First-principles data

Nb5W (Cmmm) by PBEsol with the coupling to phonons -> electronic heat capacity coefficient γel 31.14 mJ/(mol K²)